paraelectric barium aluminate by r²SCAN => bulk elastic modulus 94 GPa
Rh2SiAs (space group Pmc2_1) by r²SCAN => bulk elastic modulus 190 GPa
CrMn2Fe (space group P4/mmm) by r²SCAN => bulk elastic modulus 109 GPa
potassium trivanadate (space group P2_1/m) by r²SCAN => bulk elastic modulus 29 GPa
Ga3Ca3Ge3O14 (space group P321) by r²SCAN => bulk elastic modulus 112 GPa
InZnYb (space group P6_3/mmc) by r²SCAN => bulk elastic modulus 54 GPa
NiTiP2O8 (space group R3) by r2SCAN+U => bulk elastic modulus 143 GPa
Sc3RuAu2 (space group P4/mmm) by r²SCAN => bulk elastic modulus 127 GPa
Zn2CuNi (space group P4/mmm) by r²SCAN => bulk elastic modulus 149 GPa
Ca4RuO6 (space group R-3c) by r²SCAN => bulk elastic modulus 119 GPa
HfSe5 (space group Cmcm) by r2SCAN+rVV10 => bulk elastic modulus 31 GPa
Zn3PdZr4 (space group P4/mmm) by r²SCAN => bulk elastic modulus 121 GPa